Computed values

| Formula | Space group | Case | Theory | Surface energy [J/m2] |
|---|---|---|---|---|
| Cu5AuSnGe | Pmm2 | (001) slab | r2SCAN meta-GGA | 0.94 |